Computed values

At the DFT (PBEsol) level, α-nickel(II) sulfide shows an a of 3.406 angstrom, a c-axis lattice parameter of 5.072 angstrom, a crystal density of 5.916 g cm⁻³ and a mean NN distance of 2.340 angstrom. Experiment gives it a = 9.616 Å (hexagonal) and a density of 5.5 g/cm³ (NiAs type). At the DFT (PBEsol) level, ZrMoC [I41md] shows an average DOS within approximately ±0.2 eV of the Fermi level of 0.577 states/eV per atom, a direction-averaged Drude plasma frequency of 2.751 eV, a Drude ħω_p (ab-plane component) of 2.994 eV, a Drude plasma energy ħω_p along the c axis of 2.184 eV, an orientation-averaged ρλ product of 17.50 10⁻¹⁶ Ω m² and a basal-plane resistivity scaling figure of merit (ρ0λ) of 15.44 10⁻¹⁶ Ω m². At the PET-OMAD-S (machine-learned potential) level, ordered Ga0.25Al0.75N [P-4m2] (under uniaxial strain of +2% in the [001] direction) (remark: without LO-TO splitting) shows an ω_max(Γ) of 805 cm^-1. According to r2SCAN meta-GGA, CdPbSe2 [P-4m2] has a formation energy from the elements of -0.56 eV/atom.